Q: What does GGA-PBEsol give for PtGe3O8 (C2/m)?
A: The volume is 9.8 Å³ per atom.

Q: What does r²SCAN give for PdCrO4 (Pmn21)?
A: The volume is 9.9 Å³ per atom.

Task: estimate the r²SCAN result for H_i in TbScPd (I4_1/amd) (remark: 4f moments left out).
Answer: binding energy of one added H atom 0.83 eV, volume that one added H atom takes up 0.6 Å³ and change of the cell's net moment with one H atom added 0.00 μB

Task: estimate the PET-MAD, on structures that it relaxed and DFT didn't result for the (110) face of Ga32As31 (P-43m) (remark: on the Ga8As7 side of (110), nearest to As and Ga).
Answer: barrier to splitting gaseous H2 by a learned potential, which relaxed the structures 0.27 eV and transition-state energy for splitting H2 by a learned potential, which relaxed the structures 0.27 eV

In the lab, Ta2O5 (phase not stated) shows a formation enthalpy of -2100 kJ/mol (298 K).
Q: What does HSE give for Ta2O5 (C2/m)?
A: The formation energy is -2.93 eV per atom.

Q: What does r²SCAN give for Li2PdPtIn (R3m)?
A: The calculated band gap is 0.00 eV.

Q: What does r²SCAN give for NbFeSn (F-43m)?
A: The bulk modulus is 131 GPa.

Task: estimate the r²SCAN result for TiTaFeCoAs2 (P2_1/m).
Answer: volume 13.9 Å³ per atom